DFT results

According to r²SCAN, LaNbMnGe2 (I-4m2) has a partial DOS of La 5d states at EF per eV and La atom of 0.39, a partial DOS of La 4f states at EF per eV and La atom of 0.062, a partial DOS of Nb 4d states at EF per eV and Nb atom of 1.07, a partial DOS of Mn 3d states at EF per eV and Mn atom of 0.50, a partial DOS of Ge 4s states at EF per eV and Ge atom of 0.010 and a partial DOS of Ge 4p states at EF per eV and Ge atom of 0.17.
According to r²SCAN+rVV10, RbHgCl2F (P21/m) has a 2p orbital population per F atom (occupied states) of 5.7 and a fluorine 2p band centre (filled states only, valence band top at zero) of -2.29 eV.
At the r²SCAN level, Ca2PtZn4Ga3 (P-4m2) shows a ΔEf of -0.46 eV per atom.
At the r²SCAN level, Ca2Au3Ga6 (P-62m) shows a partial DOS of Ca 3d states at EF per eV and Ca atom of 0.27, a partial DOS of Au 5d states at EF per eV and Au atom of 0.077, a partial DOS of Ga 4s states at EF per eV and Ga atom of 0.052 and a partial DOS of Ga 4p states at EF per eV and Ga atom of 0.35.
At the r²SCAN shifted to the HSE06 gap level, Sr2TbInS5 (Cmc21) shows a zero-frequency electronic refractive index of 2.34, a clamped-ion dielectric permittivity ε(∞) of 5.48, a real refractive index (589 nm) of 2.47, a static electronic birefringence of 0.016, a refractive-index anisotropy at 589 nm of 0.024 and an Abbe number of 13.
At the r²SCAN+U level, CaCu2F6 (I4/mmm) shows an abs(CQ) for Cu of 113 MHz and a highest-frequency Cu NQR line of 56.4 MHz.
According to HSE06, Ra2NiWO6 (Fm-3m) has a theoretical minimum vertical gap between the valence and conduction bands of 4.61 eV and a theoretical fundamental gap including spin–orbit effects of 4.32 eV.
At the r²SCAN+rVV10 level, CsIn2PuI6 (P1) shows a separation of the two highest valence bands in the VBM spin channel of 0.13 eV.
According to r²SCAN+rVV10, Ba2MnPaS5 (Cmc21) has a nearest-neighbour bond length d(Mn–S) of 2.32 Å, a nearest-neighbour bond length d(Pa–S) of 2.66 Å and a nearest-neighbour bond length d(Ba–S) of 3.07 Å.
At the r²SCAN level, Sc6IrPt5 (Cmmm) shows a density of states at the Fermi energy of 0.51 per eV per atom.
According to r²SCAN+U, NiTh(PO4)2 (P-3m1) has a m* of holes parallel to the (001) plane of 1.9 mₑ and a mh* along c of 6.0 mₑ.
At the r²SCAN+rVV10 level, Tl2CeBiS4 (P2/m) shows a ΔE_hull of 2 meV atom⁻¹, a cohesive energy of 4.08 eV per atom, a density of 6.70 g/cm^3 and a ΔEf with SOC of -1.009 eV per atom.
At the r²SCAN+rVV10 level, Cs2Na2TiTe4 (C222) shows an average QTAIM atomic volume of Cs of 44.1 Å³, an average QTAIM atomic volume of Na of 10.5 Å³, an average QTAIM atomic volume of Ti of 12.7 Å³ and an average QTAIM atomic volume of Te of 60.3 Å³.
At the r²SCAN shifted to the HSE06 gap level, Sr3MoN4 (C2/c) shows a direct-transition absorption onset at α = 1 × 10⁴ cm⁻¹ of 3.19 eV, a theoretical excess of the optical onset over the energy gap of 0.18 eV, a direct-transition absorption onset at α = 10 × 10⁴ cm⁻¹ of 3.72 eV, an α_dir(589 nm) of 0.00 per μm and a photovoltaic efficiency limit of a 0.5 μm film from direct optical transitions of 2.9 %.
At the r²SCAN level, Zr4BiSbAs2 (P-6m2) shows a 5s orbital population per Sb atom (occupied states) of 1.5, a barycentre of the filled part of the Sb 5s band referenced to the Fermi energy of -9.75 eV, a 5p orbital population per Sb atom (occupied states) of 3.7, a barycentre of the filled part of the Sb 5p band referenced to the Fermi energy of -2.96 eV, a 4s orbital population per As atom (occupied states) of 1.5 and a barycentre of the filled part of the As 4s band referenced to the Fermi energy of -11.94 eV.
At the r²SCAN level, Ni2Pt6Zn (P42/mnm) shows a density of states at the Fermi energy of 0.71 per eV per atom.
According to r²SCAN, Mg2Cu2Zn (Immm) has a 3d orbital population per Cu atom (occupied states) of 9.8, a barycentre of the filled part of the Cu 3d band referenced to the Fermi energy of -3.31 eV, a 3d orbital population per Zn atom (occupied states) of 10 and a barycentre of the filled part of the Zn 3d band referenced to the Fermi energy of -7.49 eV.
According to r²SCAN, SrGe(AsO4)2 (C2/m) has an abs(CQ) for Ge of 20.6 MHz, a highest-frequency Ge NQR line of 3.42 MHz, an EFG tensor eigenvalue Vzz for As of -7.63 ×10²¹ V/m², a quadrupole asymmetry parameter for arsenic of 0.03, an abs(CQ) for As of 57.4 MHz and a highest-frequency As NQR line of 28.7 MHz.
According to r²SCAN+U shifted to the HSE06 gap, KFeF4 (Pnma) has a zero-frequency electronic refractive index of 1.49, a clamped-ion dielectric permittivity ε(∞) of 2.21, a real refractive index (589 nm) of 1.50, a static electronic birefringence of 0.029, a refractive-index anisotropy at 589 nm of 0.031 and an Abbe number of 41.
According to r²SCAN, PtSn2 (P21/c) has an average QTAIM atomic volume of Pt of 24.3 Å³ and an average QTAIM atomic volume of Sn of 22.7 Å³.
According to r²SCAN, Li2HPO4 (Pmn21) has an abs(CQ) for H of 0.259 MHz, a highest-frequency H NQR line of 0.201 MHz, an EFG tensor eigenvalue Vzz for P of 6.67 ×10²¹ V/m² and a quadrupole asymmetry parameter for phosphorus of 0.15.
At the r²SCAN + SOC level, CsFe2S3 (Cmcm) shows an orbital moment μL of Fe for spins parallel to [0.04 1 0] of 0.033 μ_B and an orbital moment μL of Fe for spins parallel to [1 −0.02 0] of 0.032 μ_B.
At the r²SCAN level, Ta6W (C2/m) shows a nearest-neighbour bond length d(Ta–W) of 2.78 Å and a minimum Ta–Ta interatomic distance of 2.82 Å.
According to r²SCAN+rVV10, HgC2NH8Br3 (P21/m) has an effective mass of holes at 2° to the bc-plane normal of 7.8 mₑ, a b-axis hole mass mh,b of 14 mₑ and a mh* (2° from c) of 30 mₑ.